DFT results

When a (001) slab of BiCa₂F (P2₁/c, no. 14) (6.9 Å thick) is calculated with HSE, the calculated smallest valence-to-conduction band gap at the same k-point is 1.468 eV.
When ordered Ba₀.₅Ca₀.₅As (P6̄m2, no. 187) is calculated with HSE, the calculated smallest valence-to-conduction band gap at the same k-point is 1.123 eV and the directionally averaged hole effective mass (harmonic mean) is 0.633 m0.
When the (100) surface of MgZn2SSe2 (I-4m2) (9.9 Å film) is calculated with LDA, the calculated smallest valence-to-conduction band gap at the same k-point is 1.977 eV.
When the (11-20) surface of CaTlSbCl6 (P312) (14.0 Å film) is calculated with r²SCAN, the calculated smallest valence-to-conduction band gap at the same k-point is 3.337 eV.